formula  symmetry  case  method  remark  width-normalised ballistic conductance for a chemical potential shift of -0.2 eV [G₀/nm]  width-normalised ballistic conductance for a chemical potential shift of -0.1 eV [G₀/nm]  width-normalised ballistic conductance for a chemical potential shift of +0.1 eV [G₀/nm]  width-normalised ballistic conductance for a chemical potential shift of +0.2 eV [G₀/nm]
cubic Ir  Fm-3m  unsupported (110) film with a thickness of 0.27 nm, made, 2 ML, T = 300 K, I ∥ [1-10]  PBEsol on rescaled r²SCAN geometries  not checked against measurements  6.12  6.24  6.87  7.17